DFT results

formula  case  method  remark  carbon-hafnium distance in the transition-state geometry, for the bond that forms [Å]  boron-fluorine distance in the transition-state geometry, for the bond that forms [Å]  boron-carbon distance in the transition-state geometry, for the bond that breaks [Å]  fluorine-hafnium distance in the transition-state geometry, for the bond that breaks [Å]  lower bound on the magnitude of the transition-state imaginary frequency [1/cm]
fluorinated monoclinic HfO2(-111), with 18.3 F per nm²  ligand transfer F* + B(CH3)3 → CH3* + BF(CH3)2, which hands CH3 to a top Hf atom (originally bonded to 5 F and 3 O), 1.31 nm² cell  r2SCAN+rVV10  the starting site has a lower form; the surface is metastable, as it has a lower form  2.34  1.46  2.24  2.13  167